Simulation summary

With r2SCAN molecular dynamics, we obtain for the recoil ejection of Cl from the surface of chlorinated monoclinic HfO2(-111), with 2.3 terminal Cl and 6.9 bridging Cl per nm² (PKA: Cl with 2 Cl–Hf bonds to the surface, depth from topmost atom: 0.69 Å, direction: outward normal, cell: 1.31 nm², temperature: 0 K) (remark: not checked against measurements; from the kinematics of one elastic head-on hit from behind, so not a sputtering threshold) a minimum incident He ion energy to reach the recoil threshold of 17.1 eV, a minimum incident Ne ion energy to reach the recoil threshold of 6.73 eV, a minimum incident Ar ion energy to reach the recoil threshold of 6.24 eV, a minimum incident Kr ion energy to reach the recoil threshold of 7.44 eV, a minimum incident Xe ion energy to reach the recoil threshold of 9.29 eV and a lowest primary electron energy able to impart the threshold recoil of 92.2 keV. Calculations on the reaction Ti(NH3)CpCl2* → TiCpCl2* + NH3* on N/Ti-terminated TiN(100) with rev-vdW-DF2 yield a transition-state Ti–N bond length for the bond being broken of 2.44 Å, a modulus of the imaginary harmonic frequency of the transition structure on a rigid slab of 56 cm^-1, a net Bader charge on the adsorbate in the activated complex of -0.32 e and a zero-point energy correction to the forward activation energy of -0.02 eV. Calculations on a C atom (in C2H6Al; bonded to 3 H and Al; one of 2 alike) of the adsorbed product of the step N-H* + AlMe3 → N-AlMe2* + CH4 on β-Si3N4(0001) (6.0 NH2/nm², 6.0 NH/nm²) (adsorption density 0.67 nm⁻²) with HSE06 ΔSCF on r2SCAN+rVV10 geometries (remark: not checked against measurements; the product may have lower forms) yield a C 1s core-electron binding energy shift (ΔCEBE) relative to C attached to 3 H and Al in an isolated Al(CH3)3 molecule of -2.62 eV. Calculations on CH3CCH adsorbed on W(110) with r2SCAN+rVV10//rev-vdW-DF2 (remark: the same calculation in rev-vdW-DF2 missed its lab check on binding energies) yield a harmonic Gibbs free energy of adsorption at 10 Pa and 200 °C of -3.58 eV, a harmonic Gibbs free energy of adsorption at 10 Pa and 300 °C of -3.30 eV and a harmonic Gibbs free energy of adsorption at 10 Pa and 400 °C of -3.03 eV. Calculations on a C atom (bonded to 2 H, and to 2 Ru and Al of the surface) of intact adsorbed CH2 on bare RuAl(110) surface (adsorption density 1.00 nm⁻²) with PBEsol ΔSCF on r2SCAN+rVV10 geometries (remark: not checked against measurements) yield a C 1s binding energy shift relative to C bonded to 4 H in gas-phase CH4, with the work function of the adsorbate-free surface added of -2.74 eV. With LAK ΔSCF on r2SCAN geometries, we obtain for an In atom (with a share of the trapped electrons; neighbours O at 2.20, 2.21, 2.23, 2.26 and 2.39 Å; nearest metal Zn at 2.88 Å; 1.75 Å from the defect) at an O vacancy (charge 0; the missing O was bonded to 2 In and 2 Zn; nearest metals In at 1.7 Å, Zn at 2.3 Å, In at 2.5 Å, Zn at 2.6 Å and Zn at 3.1 Å) in amorphous oxide of In and Zn in the atomic ratio 1:3 (remark: not checked against measurements; a learned potential made the glass; it may ionize in a larger cell; includes a lasting rearrangement of the glass) an indium 3d core-level binding energy minus its mean value in the film without defects of -0.61 eV. Calculations on gaseous Ca(O2CH) (name: (formato)calcium) with r2SCAN-D4//ωB97X-D3(BJ) (remark: not checked against measurements) yield a vertical IP of 5.51 eV, an IE_ad of 5.39 eV, a vertical electron affinity of 0.63 eV, an adiabatic electron affinity E_ea of 0.67 eV and a VDE of the anion of 0.74 eV. With r2SCAN with semicore states, we obtain for an O atom (bonded to 3 In and 1 Zn at 1.97 to 2.20 Å) in amorphous indium gallium zinc oxide with an atomic ratio of In:Ga:Zn = 5:1:3 (defect-free, melt-quenched sample 1) (remark: such values missed their lab check; a learned potential made the glass) a ¹⁷O NMR quadrupolar coupling parameter C_Q of 1.23 MHz. With r2SCAN+rVV10, we obtain for wurtzite AlN with Zn on 4.17% of the cation sites and V on 2.08% of the cation sites (stress-free, one quasi-random Al45Zn2VN48 cell) an effective coordination number around Al of 4.0, an average bond distance of Al to its bonded neighbors of 1.888 Å, an effective coordination number around Zn of 4.0, an average bond distance of Zn to its bonded neighbors of 2.020 Å, an effective coordination number around V of 4.0 and an average bond distance of V to its bonded neighbors of 1.823 Å. Calculations on wurtzite AlN with In on 33.3% of the cation sites ((0001) film at +1% biaxial strain, one quasi-random Al32In16N48 cell, single domain) with LDA (remark: the same calculation in r2SCAN+rVV10 missed its lab check) yield an effective piezoelectric coefficient d33,f of a clamped film along the film normal of 4.94 pm/V. With RPBE on rescaled r2SCAN geometries, we obtain for cleavage along the (001) plane of tetragonal NbAl3 [I4/mmm] (D022 structure, cut between atomic planes 2.14 Å apart, with Al outermost on one side and Nb and Al on the other) (remark: not checked against measurements; may depend on the slab's thickness) a relaxed cleavage energy (sum over both faces, 1×1 cell) of 3.84 J/m². With harmonic transition-state theory on RPBE//rev-vdW-DF2, we obtain for the reaction NH3* + O* → NH2* + OH* on Mo(110) precovered with 10.7 O per nm² (1.12 nm² cell) (remark: the layer has a lower arrangement that the search missed; the layer rearranges into a higher form than its reference, and a lower one may exist) a log10 of the forward rate coefficient in s⁻¹ per surface site at 200 °C, for unit coverages of the reactants of -1.7, a log10 of the forward rate coefficient in s⁻¹ per surface site at 300 °C, for unit coverages of the reactants of 0.8, a log10 of the forward rate coefficient in s⁻¹ per surface site at 400 °C, for unit coverages of the reactants of 2.6 and a log10 of the backward rate constant in site⁻¹ s⁻¹ at 300 °C and unit coverages of 5.7. Calculations on magnesium on the indium site (Mg(In)) in cubic ordered In0.75Al0.25As [P-43m] (chemically ordered alloy, elemental reservoirs (Δμ_i = 0 for all species)) with HSE06 (remark: not checked against measurements) yield a defect formation energy at mid-gap of -0.05 eV, a preferred defect charge q with the electron chemical potential at mid-gap of -1 e and a formation energy at the VBM for charge state -1 of 0.47 eV. With LC-ωPBE-D3(BJ)/SMD//B3LYP-D4, we obtain for the reaction Si(OH)(CH3)2(OSiH3) + HF → SiF(OH)(CH3)2 + SiH3(OH) in aqueous solution (in pure water, 1 M undissociated molecules, continuum solvation only) (remark: checked against only a few measurements; the continuum hydrates HF too weakly) a reaction free energy at 25 °C of -32.8 kJ/mol. With scalar-relativistic r2SCAN, we obtain for the isolated neutral O–Nb diatomic system (best candidate found for the electronic ground state) a highest occupied orbital eigenvalue ε_H at 0.15 Å of -2.95 eV, a highest occupied orbital eigenvalue ε_H at 0.2 Å of -5.09 eV, a highest occupied orbital eigenvalue ε_H at 0.25 Å of -4.66 eV, a highest occupied orbital eigenvalue ε_H at 0.3 Å of -4.20 eV, a highest occupied orbital eigenvalue ε_H at 0.35 Å of -4.00 eV and a highest occupied orbital eigenvalue ε_H at 0.4 Å of -3.94 eV. With r2SCAN, we obtain for polar Pca2₁ HfO2 containing Ba on 3.12% of cation sites together with compensating O-site vacancies on 1.56% of O sites (polar-phase (111) in-plane lattice, ε_∥ = -2%, this phase in its lowest-energy epitaxial orientation, single quasirandom Hf31BaO63 supercell) (remark: not checked against measurements) a smallest pseudocubic lattice constant of 4.997 Å, an intermediate pseudo-cubic cell parameter of 5.050 Å and a long-axis lattice parameter of the pseudocubic cell of 5.222 Å. With transition-state theory on r2SCAN+rVV10, we obtain for trimethoxy(propyl)silane adsorbed on Cu (111), bare (A = 1.48 nm², P = 10 Pa) a lg θ_eq for molecular adsorption at 250 °C, with no reactions considered of -2.9. With B2GP-PLYP-D3(BJ)//ωB97X-D3(BJ), we obtain for the gas-phase ion-pair formation e⁻ + iPrOH → OiPr⁺ (rearranged) + H⁻ + e⁻ (parent molecule: isopropanol) (remark: not checked against measurements) a thermodynamic threshold energy at 0 K of 9.48 eV. With transition-state theory on ωB97M(2)//PBE0-D3(BJ), we obtain for the gas-phase reaction Se(iPr)2 → SeH(iPr) + propene (remark: not checked against measurements) a decadic logarithm of k∞ in s⁻¹ at a temperature of 200 °C of -14.0, a decadic logarithm of k∞ in s⁻¹ at a temperature of 300 °C of -9.0 and a decadic logarithm of k∞ in s⁻¹ at a temperature of 400 °C of -5.5. With DD-PBE0, we obtain for nitrogen incorporated in place of oxygen in an amorphous oxide of In, Ga and Zn in the atomic ratio 10:1:1 (O site originally coordinated by three In atoms at 2.07, 2.10 and 2.16 Å) (remark: a learned potential made the glass; not checked against measurements, and a related check on crystals missed; a single hole may be bound too weakly; one site in one model) an effective U of the defect of 1.19 eV. Calculations on (cyclopentadienyl)indium adsorbed on a full inhibitor layer of (dimethylamino)trimethylsilane (bound by SiMe3(NMe2) + H* → SiC3H9* + C2H7N; 2.8 per nm²), less one molecule per cell, on amorphous SiO2 with 4.1 OH/nm² (A = 1.45 nm², P = 10 Pa) with transition-state theory on rev-vdW-DF2//r2SCAN+rVV10 (remark: not checked against measurements; one patch of a glass that a learned potential made; the slab has a lower form; with estimated vibrations) yield a lg θ_eq for molecular adsorption at 250 °C, with no reactions considered of -7.7. With r2SCAN+rVV10, we obtain for (benzene)(1,3-cyclohexadiene)ruthenium adsorbed on Ru(0001), with a full layer of H in fcc hollows (coverage 0.99 per nm², intact) (remark: not checked against measurements) a binding energy to the surface (negative if bound) of -0.75 eV. Calculations on wurtzite Al0.67Sc0.33N with B on 16.7% of the cation sites ((0001) film at -1% biaxial strain, one quasi-random Al24Sc16B8N48 cell, lowest unconstrained path found for polarization reversal in 48 formula units) with r2SCAN+rVV10 (remark: not checked against measurements) yield an energy barrier for polarization reversal of 48.4 meV per formula unit. Calculations on Gd on Y's site in rhombohedral YOF [R-3m] with r2SCAN (remark: this charge state isn't settled; may be far off, from a poor partition) yield a net atomic charge of Gd from Bader analysis, defect charge state +2 of 2.27 e. With PBEsol, we obtain for rutile TiO2 with 4 Al for Ti and 4 Ta for Ti in 8 formula units (lowest arrangement found, stress-free, space group P-421m, the ideal rutile cell's axes a ≤ b) (remark: the same calculation in r2SCAN+rVV10 missed its lab check; undoped rutile TiO2 comes out much too soft) an ω_soft (E ∥ a) of 124 cm^-1, a soft-mode frequency along the b axis of 124 cm^-1, a wavenumber of the soft transverse optical phonon polarised along c of 347 cm^-1, a fraction of the a-axis ionic permittivity due to the soft mode of 0.39, a Δε_soft/ε_ion along b of 0.39 and a fraction of the c-axis ionic permittivity due to the soft mode of 0.76. With B3LYP-D4/C-PCM, we obtain for the first transition state in the aqueous cleavage of the Si-Si bond of Si(OH)3-SiH3 (a cluster model of silicon) by OH⁻ (3 further explicit waters, etchant at 1 mol/L, associative path; at this point: Si-O forms and H transfer) an interatomic distance r(Si-Si) for the bond to the departing group of 2.330 Å, a modulus of the imaginary frequency ω_i of 131 cm^-1, a Si-O distance (forming bond) of 2.446 Å and a ∠(incoming group···central atom–leaving group) of 76 deg. Calculations on O at an interstitial site in low-density amorphous InGaZnO4, ρ = 5.53 g cm⁻³ (ε_F at the CBM, chemical potential from ½O2, site with a peroxo group for q = 0, binding Ga (1.87 Å) and Zn (1.95 Å) through one O, and two Zn (1.96, 2.19 Å) through the other) with r2SCAN (remark: a learned potential made the glass; not checked against measurements, and a related check on crystals missed; one site in one model; includes a lasting rearrangement of the glass) yield an E_form, charge state 0 of 0.94 eV. Calculations on gaseous Ru(OAc) (name: (acetato)ruthenium) with ωB97X-D3(BJ) yield a distance between the central Ru atom and a coordinating O atom of 2.218 Å and a θ_O-Ru-O of 59 deg. Calculations on the second transition state in the aqueous cleavage of the Si-H bond of SiH2(GeH3)-H (a cluster model of SiGe) by OH⁻ (3 further explicit waters, etchant at 1 mol/L, associative path; at this point: Si-H breaks) with ωB97M-V/SMD//B3LYP-D4 yield a Si–H(leaving group) Wiberg bond index of 0.18, an IAO charge on the central Si atom of 0.83 e and a net atomic charge of the leaving H from IAO population analysis of -0.47 e. With r2SCAN-D4/SMD//B3LYP-D4 with no outer waters, we obtain for the aqueous conversion of [Ta(C6H4O2)2(OH)(H2O)2] (pentagonal bipyramidal, singlet, ligand bound by 4 phenolic O) to [Ta(C6H4O2)(C6H5O2)(OH)2(H2O)2] (pentagonal bipyramidal, singlet, ligand bound by 3 phenolic O, protonated at phenolic O) (balanced by liquid water; ligand, in any protonation state: catecholate) (remark: not checked against measurements) a ΔG° at 25 °C of 14.6 kJ/mol. Calculations on L12 Al3Zr(111) with a flat, clean surface (periodic surface cell of 116 Å²) with PBEsol + Boltzmann transport (remark: the same calculation in r2SCAN missed its lab check on pure metals) yield a surface diffuseness 1 − p (0 = fully specular) of 0.514, a slope of film resistivity versus inverse thickness per surface, thick-film limit of 8.85 μΩ cm nm, a degree of diffuse electron scattering 1 - p without relaxation (0 when purely specular) of 0.538 and a surface-scattering contribution to the resistivity–thickness product per surface, thick-film limit, for fully diffuse scattering (p = 0) of 17.23 μΩ cm nm. With PBEsol on r2SCAN geometries, we obtain for titanium on the silicon site (Ti(Si)) in cubic CoSi2 [Fm-3m] (remark: not checked against measurements) a heat of solution of titanium (references: bulk Ti and bulk Si) of 0.03 eV.